Computed values

According to DFT (r2SCAN), Sc₂RuCuGa₄ [Amm2] has a CIE 1976 lightness of 77, a color coordinate a* of 3, a CIELAB b* of 1 and a C* value in CIELAB color space of 3.
At the DFT (r2SCAN) level, NiRu₃P₈ [P2/m] shows an electric field gradient (EFG) Vzz at nickel nuclei of 3.29 ×10²¹ V/m², an asymmetry parameter η of the Ni EFG tensor of 0.07, a magnitude of the Ni quadrupole coupling constant of 12.9 MHz and a maximum nickel nuclear quadrupole resonance (NQR) frequency of 6.46 MHz.